DFT results

| Formula | Method | Adhesion energy [meV/Å²] | Interlayer distance [Å] | Interface dipole Δ [eV] |
|---|---|---|---|---|
| ZrS2 on MoSe2 | r2SCAN+rVV10 | 15.5 | 3.44 | 0.0928 |
| 2D heterostructure ZrSSe/platinum disulfide | r2SCAN+rVV10 | 14.4 | 3.39 | 0.0208 |
| 2D heterostructure hafnium disulfide/tungsten sulfoselenide | r2SCAN+rVV10 | 15.6 | 3.34 | 0.0207 |
| 2D heterostructure titanium nitride bromide/tellurium dioxide | r2SCAN+rVV10 | 12.4 | 3.11 | -0.00502 |
| 2D heterostructure In2Se3-oct/mercuric iodide | r2SCAN+rVV10 | 9.45 | 3.56 | 0.0618 |
| 2D heterostructure HfSeS/WSSe | r2SCAN+rVV10 | 15.6 | 3.51 | 0.0518 |
| 2D heterostructure zirconium diselenide/hafnium disulfide | r2SCAN+rVV10 | 13.7 | 3.36 | 0.000908 |
| 2D heterostructure lead iodide/MoSi2N4 | r2SCAN+rVV10 | 13.1 | 3.52 | 0.0489 |
| PdS2 on PtS2 | r2SCAN+rVV10 | 15.8 | 3.18 | -0.128 |